Computed values

formation of ZrF3 and GeH3F from ZrF4 and GeH3 via gas-phase abstraction
functional: PBE0-D3(BJ)//ωB97X-D3(BJ)
remark: the same calculation in ωB97M-V missed its lab check on transition metals' reaction enthalpies
enthalpy of reaction at 298 K: 120.6 kJ mol⁻¹